First-principles data

ωB97M-V//r2SCAN+rVV10 predicts that the reaction [C4H9S]* + ZnEt2 → Et* + [C4H9S]ZnEt (ZnEt2 = diethylzinc) at a full inhibitor layer of butanethiol (bound by BuSH + OH* → C4H9S* + H2O; 3.3 per nm²) on amorphous HfO2 with 6.7 OH/nm² (A = 1.19 nm² per cell) (remark: not checked against measurements; in the adsorbed product the ligand only bridges to the surface; one patch of a glass that a learned potential made) has a reaction energy (from the separated reactants to the adsorbed products) of -0.32 eV.